Calculated properties

Q: What does rev-vdW-DF2//r2SCAN+rVV10 give for the removal of one surface atom as SiF4(g) on F-covered 4H-SiC(11-20) (bare starting surface, 11.2 F nm⁻²) (1.07 nm² cell) (remark: not checked against measurements; a rebuilt layer, which a real surface needn't reach; an upper bound)?
A: The E_removal (easiest site found, any ligands from the surface) is 2.98 eV.

Q: What does rev-vdW-DF2//r2SCAN+rVV10 give for the removal of one surface atom as NH3(g) on GaN(0001), with OH on three in four of the top Ga atoms and H2O on the rest, after adsorbing 7.6 HF per nm² (1.05 nm² cell) (remark: not checked against measurements; a rebuilt layer, which a real surface needn't reach; an upper bound; the polar slab has an unscreened field; the starting surface has a lower form)?
A: The E_removal (easiest site found, any ligands from the surface) is 1.60 eV.

Task: estimate the r2SCAN+rVV10 result for the removal of one surface atom as RhF3(g) on F adsorbed on clean Rh(111), coverage 4.0 nm⁻² (0.75 nm² cell) (remark: not checked against measurements; an upper bound; its electronic state is in doubt; r2SCAN+rVV10's magnetism here may be an artefact).
Answer: E_removal (easiest site found, any ligands from the surface) 6.32 eV

Q: What does rev-vdW-DF2//r2SCAN+rVV10 give for the removal of one surface atom as H2O(g) on initially pristine α-Al2O3(1-102) with HBr adsorbed at 1.6 nm⁻² (1.22 nm² cell) (remark: not checked against measurements; an upper bound)?
A: The E_removal (easiest site found, any ligands from the surface) is 2.75 eV.